At the r²SCAN+rVV10 level, butanethiol adsorbed on pristine Si–Co–Si trilayer-terminated CoSi2(111) (1.10 nm² surface unit cell) shows a shortest distance from the molecule's S to the surface's Co of 2.25 Å and a Bader charge of the adsorbate of 0.08 e.